Computed values

ordered AgBSe1.5S0.5(2 1 0) surface [C2], terminated by S over Ag, from the bulk band edges
functional: DFT (r2SCAN)
electron affinity (EA): 3.46 eV

CaPtF6 [R-3], (01-12) surface, ending in F over 2 F, from the bulk band edges
functional: hybrid DFT (HSE06)
electron affinity (EA): 4.72 eV

Cu6Zn3As4S12 [R3], (11-20) surface, ending in CuS over CuS and S, from the bulk band edges
functional: DFT (r2SCAN)
electron affinity (EA): 4.25 eV

Sr2SnO4(1 1 0) surface [Cmce], terminated by O over O and Sr, from the bulk band edges
functional: hybrid DFT (HSE06)
electron affinity (EA): 2.03 eV

YCuO3(1 1 0) surface [Pnma], terminated by a half layer of O over a half layer of O and Y, from the bulk band edges
functional: DFT (r2SCAN)
electron affinity (EA): 6.11 eV

ordered MgSiAs0.5P1.5(0 0 1) surface [C2], terminated by a half layer of As over Mg, from the bulk band edges
functional: DFT (r2SCAN)
electron affinity (EA): 3.39 eV

Ca2FeGaO5 [Pnma], (010) surface, ending in half a plane of O over Ca, from the bulk band edges
functional: hybrid DFT (HSE06)
electron affinity (EA): 1.92 eV

MnAl2Se2S2(0 1 0) surface [C2], terminated by a half layer of Al over 2 S, from the bulk band edges
functional: hybrid DFT (HSE06)
electron affinity (EA): 4.40 eV